DFT results

With PBEsol, we obtain for Nb3CrN4 (Imm2) (-1.5% biaxial strain in the (010) plane, other dimensions held) a density of states at the Fermi level of 0.355 states/eV per atom, an energy relative to the unstrained cell of 11.53 meV/atom and a mean in-plane stress, positive in tension of -12.73 GPa. With PET-OMat-S (machine-learned potential), we obtain for NiPd (R-3m) a volume of 13.2 Å³/atom. With BLYP, we obtain for SnC3 (P-4m2) a volume of 11.2 Å³/atom. With PBE, we obtain for Si2CGe (P-4m2) (-1% uniaxial strain along [100]) a density of states within about 0.2 eV of the Fermi level of 0.186 states/eV per atom and a uniaxial stress, positive in tension of 0.777 GPa. Calculations on Ta2Nb2MoC5 (R-3m) (+3% biaxial strain parallel to (0001)) with PBEsol yield a computed band gap of 0.00 eV. With MS2, we obtain for B2 AgZn (+2% biaxial strain parallel to (001)) a density of states within about 0.2 eV of the Fermi level of 0.245 states/eV per atom and a mean Fermi velocity of 14.08 10⁵ m/s. Calculations on Fe3Pt2Ni3 (Pmmm) (-1% biaxial strain parallel to (010)) with PBE yield a net moment of 1.40 μB/atom. With PBE, we obtain for CsLuSeTe (Pmm2) a mean electron mass of 0.41 m_e.